{"compound": "(101)-oriented α-cristobalite SiO2 with 4.9 single surface silanol groups per square nanometer", "system": "etch step (*O)SiCl3 + HF(g) → *OH + SiCl3F(g) (HF breaking the last Si-O back bond; once the site has reacted with 2 HCl), simulation cell of 1.63 nm²", "method": "transition-state theory on HSE06-D3(BJ)//r²SCAN+rVV10 with a CCSD(T) cluster correction", "remark": "r2SCAN+rVV10 missed its lab check on barriers", "log10 of the rate of passage through the TS in s⁻¹ per free site from the gas-phase reactant at 1 Torr and 25 °C": -18.5, "log10 of the rate of passage through the TS in s⁻¹ per free site from the gas-phase reactant at 1 Torr and 250 °C": -9.6, "log10 of the rate of passage through the TS in s⁻¹ per free site from the gas-phase reactant at 1 Torr and 600 °C": -4.8, "common logarithm of the rate coefficient in s⁻¹ for crossing the barrier from the adsorbed state at 25 °C": -16.9, "common logarithm of the rate coefficient in s⁻¹ for crossing the barrier from the adsorbed state at 250 °C": -4.2, "common logarithm of the rate coefficient in s⁻¹ for crossing the barrier from the adsorbed state at 600 °C": 2.7}